DFT results

Within r²SCAN+rVV10, PtO(SO<sub>4</sub>) in P-1 is found to have a formation energy from the elements of -0.93 eV per atom.
Fe<sub>2</sub>Al<sub>5</sub>Ge<sub>3</sub> in Pmma was studied in r²SCAN, where its formation energy from the elements equals -0.11 eV per atom.